| Formula | Space group | measured | Functional | Remark | Result |
|---|---|---|---|---|---|
| hexagonal BiLiNa2O4 | P-6m2, no. 187 | - | SevenNet-l3i5 (machine-learned potential) | - | C11 60.64 GPa; C12 100.1 GPa; C13 25.19 GPa; C33 45.97 GPa; C44 22.99 GPa |
| cubic V2Co | Fm-3m, no. 225 | - | PBEsol | doubtful: the cell is unstable against strain in DFT | C11 235.4 GPa; C12 162.2 GPa; C44 -20.65 GPa |
| Pb | Im-3m | - | PBEsol | doubtful: the cell is unstable against strain in DFT | C11 31.42 GPa; C12 53.97 GPa; C44 20.56 GPa |
| tetragonal SnZnPbSe4 | I-4, no. 82 | - | PET-MAD-S 1.6+D3(BJ) (machine-learned potential) | - | C11 40.37 GPa; C12 38.83 GPa; C13 18.75 GPa; C33 32.73 GPa; C44 -19.47 GPa |
| ScGa3C3 | P-6m2 | - | PET-OMat-S (machine-learned potential) | - | C11 232.4 GPa; C12 102.9 GPa; C13 38.11 GPa; C33 171.9 GPa; C44 -1.18 GPa |
| rhombohedral HgPbS2 | R3m, no. 160 | - | PET-OMat-S (machine-learned potential) | - | C11 45.54 GPa; C12 33.85 GPa; C13 26.91 GPa; C33 45.19 GPa; C44 -8.22 GPa |
| rock-salt HfN | Fm-3m | C11 = 679 GPa (rock salt), Poisson's ratio = 0.25 (cubic) | PBEsol | doubtful | C11 637.5 GPa; VRH Poisson's ratio 0.253; polycrystalline P-wave velocity 6.035 km/s |
| tetragonal ordered BaHf0.5Zr0.5P2 | P4mm, no. 99 | - | MACE-MPA-0 (machine-learned potential) | - | C11 14.72 GPa; C12 120.7 GPa; C13 27.79 GPa; C33 64.57 GPa; C44 9.82 GPa |
| hexagonal PbMg2Si | P6_3/mmc, no. 194 | - | PBEsol | doubtful: the cell is unstable against strain in DFT | C11 22.61 GPa; C12 92.11 GPa; C13 27.44 GPa; C33 43.94 GPa; C44 -4.52 GPa |
| Pd2AuHg | Fm-3m | - | SevenNet-l3i5 (machine-learned potential) | doubtful: the cell is unstable against strain in DFT | C11 122.9 GPa; C12 132.2 GPa; C44 63.55 GPa |
| Hg2AuBi | F-43m | - | PET-OMat-S (machine-learned potential) | - | C11 43.57 GPa; C12 52.99 GPa; C44 -13.60 GPa |
| Zr3Ge3N8 | R3 | - | PET-OMat-S (machine-learned potential) | - | C11 159.3 GPa; C12 94.48 GPa; C13 139.4 GPa; C33 244.2 GPa; C44 42.24 GPa |